Computed values

Calculations on Ra₂ZrSnO₆ in Fm-3m, No. 225 with TASK yield a computed largest energy gap near the Fermi level of 5.038 eV and a computed E_LUMO − E_HOMO of 5.038 eV.
With hybrid DFT (HSE06), we obtain for V_Cd× in PbCdSe₂ in R3m, No. 160 (cell size N_atoms = 28) a computed largest energy gap near the Fermi level of 1.802 eV and a computed E_LUMO − E_HOMO of 0.000 eV.